According to the RPA on the spins' coupling (on r²SCAN+U's orbitals), Sr3Co2O5Br2 (Imm2) has a RPA energy gain of ferromagnetic over antiparallel alignment of -330 meV per magnetic atom. According to the RPA on the spins' coupling (on r²SCAN+U's orbitals), Sc2VTe4 (Cm) has a RPA energy gain of ferromagnetic over antiparallel alignment of -11 meV per magnetic atom. According to the RPA on the spins' coupling (on r²SCAN+U's orbitals), manganese ferrite (Imma) has a RPA energy gain of ferromagnetic over antiparallel alignment of -270 meV per magnetic atom. According to the RPA on the spins' coupling (on r²SCAN+U's orbitals), Y2V2O7 (Fd-3m) (remark: too small to rank the orders) has a RPA energy gain of ferromagnetic over antiparallel alignment of 3 meV per magnetic atom. At the the RPA on the spins' coupling (on r²SCAN+U's orbitals) level, Mg6Mo2O9 (P-31m) shows a RPA energy gain of ferromagnetic over antiparallel alignment of -475 meV per magnetic atom. According to the RPA on the spins' coupling (on r²SCAN+U's orbitals), Fe(AsF6)2F (Pnma) has a RPA energy gain of ferromagnetic over antiparallel alignment of -28 meV per magnetic atom and a J_RPA for the M–X–M superexchange path of -14.0 meV. At the the RPA on the spins' coupling (on r²SCAN+U's orbitals) level, Ba2VO4 (I4/mmm) shows a RPA energy gain of ferromagnetic over antiparallel alignment of -48 meV per magnetic atom and a J_RPA for the M–X–M superexchange path of -12.0 meV. According to the RPA on the spins' coupling (on r²SCAN+U's orbitals), vanadium monoxide (Pmmn) has a RPA energy gain of ferromagnetic over antiparallel alignment of -376 meV per magnetic atom. At the the RPA on the spins' coupling (on r²SCAN+U's orbitals) level, Mo(NH3)4O(OH)·2H2O (Cm) shows a RPA energy gain of ferromagnetic over antiparallel alignment of -380 meV per magnetic atom and a J_RPA for the M–X–M superexchange path of -190.1 meV. According to the RPA on the spins' coupling (on r²SCAN+U's orbitals), BaSr2Tc3O9 (I4/mmm) has a RPA energy gain of ferromagnetic over antiparallel alignment of -417 meV per magnetic atom and a J_RPA for the M–X–M superexchange path of -69.5 meV. According to the RPA on the spins' coupling (on r²SCAN+U's orbitals), (H3O)Fe(AsF6)2F (Pnma) has a RPA energy gain of ferromagnetic over antiparallel alignment of -15 meV per magnetic atom and a J_RPA for the M–X–M superexchange path of -7.3 meV. According to the RPA on the spins' coupling (on r²SCAN+U's orbitals), AgMn2AlTe4 (I-4) has a RPA energy gain of ferromagnetic over antiparallel alignment of -30 meV per magnetic atom and a J_RPA for the M–X–M superexchange path of -7.4 meV. According to the RPA on the spins' coupling (on r²SCAN+U's orbitals), LiAlMo4O8 (F-43m) has a RPA energy gain of ferromagnetic over antiparallel alignment of -467 meV per magnetic atom. At the the RPA on the spins' coupling (on r²SCAN+U's orbitals) level, SrLaFeReO6 (P4/mmm) shows a RPA energy gain of ferromagnetic over antiparallel alignment of -379 meV per magnetic atom. At the the RPA on the spins' coupling (on r²SCAN+U's orbitals) level, La6Cr6O17 (C2) shows a RPA energy gain of ferromagnetic over antiparallel alignment of -182 meV per magnetic atom.